triclinic C14H12ClN3OS (P-1) by r2SCAN+rVV10 shifted to the HSE06 gap -> direct absorption edge (α = 1 μm⁻¹) 3.57 eV, calculated energy difference ΔE (absorption onset minus band gap) 0.24 eV, direct absorption edge (α = 10 μm⁻¹) 3.66 eV, linear absorption coefficient (direct transitions, 589 nm) 0.00 per μm, ideal solar conversion efficiency of a 0.5 micron thick PV cell without phonon-assisted absorption 1.1 %
RbAgCu2I4 (I222) by r2SCAN+rVV10 shifted to the HSE06 gap -> direct absorption edge (α = 1 μm⁻¹) 3.88 eV, calculated energy difference ΔE (absorption onset minus band gap) 0.44 eV, direct absorption edge (α = 10 μm⁻¹) 3.96 eV, linear absorption coefficient (direct transitions, 589 nm) 0.00 per μm, ideal solar conversion efficiency of a 0.5 micron thick PV cell without phonon-assisted absorption 0.1 %
monoclinic Cd(H2PO4)2·2H2O (P21/c) by r2SCAN+rVV10 shifted to the HSE06 gap -> direct absorption edge (α = 1 μm⁻¹) 7.32 eV, calculated energy difference ΔE (absorption onset minus band gap) 0.91 eV, direct absorption edge (α = 10 μm⁻¹) 8.04 eV, linear absorption coefficient (direct transitions, 589 nm) 0.00 per μm, ideal solar conversion efficiency of a 0.5 micron thick PV cell without phonon-assisted absorption 0.0 %
monoclinic H13N3O8S2 (C2/c) by r2SCAN+rVV10 shifted to the HSE06 gap -> direct absorption edge (α = 1 μm⁻¹) 8.85 eV, calculated energy difference ΔE (absorption onset minus band gap) 1.38 eV, direct absorption edge (α = 10 μm⁻¹) 9.50 eV, linear absorption coefficient (direct transitions, 589 nm) 0.00 per μm, ideal solar conversion efficiency of a 0.5 micron thick PV cell without phonon-assisted absorption 0.0 %
monoclinic F6FrK5 (C2/m) by r2SCAN shifted to the HSE06 gap -> direct absorption edge (α = 1 μm⁻¹) 7.58 eV, calculated energy difference ΔE (absorption onset minus band gap) 0.09 eV, direct absorption edge (α = 10 μm⁻¹) 8.48 eV, linear absorption coefficient (direct transitions, 589 nm) 0.00 per μm, ideal solar conversion efficiency of a 0.5 micron thick PV cell without phonon-assisted absorption 0.0 %
RbPbTmCl6 (P312) by r2SCAN+rVV10 shifted to the HSE06 gap (remark: 4f levels left out) -> direct absorption edge (α = 1 μm⁻¹) 5.63 eV, calculated energy difference ΔE (absorption onset minus band gap) 0.13 eV, direct absorption edge (α = 10 μm⁻¹) 5.67 eV, linear absorption coefficient (direct transitions, 589 nm) 0.00 per μm, ideal solar conversion efficiency of a 0.5 micron thick PV cell without phonon-assisted absorption 0.0 %
NaLiGeBr4 (Imma) by r2SCAN+rVV10 shifted to the HSE06 gap -> direct absorption edge (α = 1 μm⁻¹) 3.78 eV, calculated energy difference ΔE (absorption onset minus band gap) 0.36 eV, direct absorption edge (α = 10 μm⁻¹) 4.14 eV, linear absorption coefficient (direct transitions, 589 nm) 0.00 per μm, ideal solar conversion efficiency of a 0.5 micron thick PV cell without phonon-assisted absorption 0.3 %
CsHf2Br9 (P2/c) by r2SCAN+rVV10 shifted to the HSE06 gap -> direct absorption edge (α = 1 μm⁻¹) 4.30 eV, calculated energy difference ΔE (absorption onset minus band gap) 0.18 eV, direct absorption edge (α = 10 μm⁻¹) 4.46 eV, linear absorption coefficient (direct transitions, 589 nm) 0.00 per μm, ideal solar conversion efficiency of a 0.5 micron thick PV cell without phonon-assisted absorption 0.0 %
M'-type GdO4Ta by r2SCAN shifted to the HSE06 gap -> direct absorption edge (α = 1 μm⁻¹) 6.15 eV, calculated energy difference ΔE (absorption onset minus band gap) 0.48 eV, direct absorption edge (α = 10 μm⁻¹) 6.31 eV, linear absorption coefficient (direct transitions, 589 nm) 0.00 per μm, ideal solar conversion efficiency of a 0.5 micron thick PV cell without phonon-assisted absorption 0.0 %
rhombohedral Dy3Li4S8Tm (R-3m) by r2SCAN shifted to the HSE06 gap (remark: 4f levels left out) -> direct absorption edge (α = 1 μm⁻¹) 3.86 eV, calculated energy difference ΔE (absorption onset minus band gap) 1.01 eV, direct absorption edge (α = 10 μm⁻¹) 3.93 eV, linear absorption coefficient (direct transitions, 589 nm) 0.00 per μm, ideal solar conversion efficiency of a 0.5 micron thick PV cell without phonon-assisted absorption 0.2 %
trigonal H6K2NaRh (P-3m1) by r2SCAN shifted to the HSE06 gap -> direct absorption edge (α = 1 μm⁻¹) 4.96 eV, calculated energy difference ΔE (absorption onset minus band gap) 0.51 eV, direct absorption edge (α = 10 μm⁻¹) 5.61 eV, linear absorption coefficient (direct transitions, 589 nm) 0.00 per μm, ideal solar conversion efficiency of a 0.5 micron thick PV cell without phonon-assisted absorption 0.0 %
monoclinic Br4NbORb (C2) by r2SCAN+rVV10 shifted to the HSE06 gap -> direct absorption edge (α = 1 μm⁻¹) 2.89 eV, calculated energy difference ΔE (absorption onset minus band gap) 0.02 eV, direct absorption edge (α = 10 μm⁻¹) 2.97 eV, linear absorption coefficient (direct transitions, 589 nm) 0.00 per μm, ideal solar conversion efficiency of a 0.5 micron thick PV cell without phonon-assisted absorption 5.9 %
ZnC2O4·2H2O (C2/c) by r2SCAN+rVV10 shifted to the HSE06 gap -> direct absorption edge (α = 1 μm⁻¹) 5.53 eV, calculated energy difference ΔE (absorption onset minus band gap) 0.47 eV, direct absorption edge (α = 10 μm⁻¹) 6.51 eV, linear absorption coefficient (direct transitions, 589 nm) 0.00 per μm, ideal solar conversion efficiency of a 0.5 micron thick PV cell without phonon-assisted absorption 0.0 %
monoclinic BaO3Se (P21/m) by r2SCAN shifted to the HSE06 gap -> direct absorption edge (α = 1 μm⁻¹) 5.33 eV, calculated energy difference ΔE (absorption onset minus band gap) 0.04 eV, direct absorption edge (α = 10 μm⁻¹) 5.82 eV, linear absorption coefficient (direct transitions, 589 nm) 0.00 per μm, ideal solar conversion efficiency of a 0.5 micron thick PV cell without phonon-assisted absorption 0.0 %
orthorhombic B4O7Pb (Pmn21) by r2SCAN shifted to the HSE06 gap -> direct absorption edge (α = 1 μm⁻¹) 6.34 eV, calculated energy difference ΔE (absorption onset minus band gap) 0.71 eV, direct absorption edge (α = 10 μm⁻¹) 6.80 eV, linear absorption coefficient (direct transitions, 589 nm) 0.00 per μm, ideal solar conversion efficiency of a 0.5 micron thick PV cell without phonon-assisted absorption 0.0 %
hexagonal AsFeO4 (P6422) by r2SCAN+U shifted to the HSE06 gap -> direct absorption edge (α = 1 μm⁻¹) 4.55 eV, calculated energy difference ΔE (absorption onset minus band gap) 0.04 eV, direct absorption edge (α = 10 μm⁻¹) 4.71 eV, linear absorption coefficient (direct transitions, 589 nm) 0.00 per μm, ideal solar conversion efficiency of a 0.5 micron thick PV cell without phonon-assisted absorption 0.0 %